Computed values

InMe3 adsorbed on Si(110), with one H on each top Si atom, coverage 0.80 per nm², intact / r2SCAN+rVV10 / adsorbate charge state from Bader charge analysis (net charge, electron gain negative): -0.03 e / adsorption-induced change in vacuum level, ΔE_vac: 0.15 eV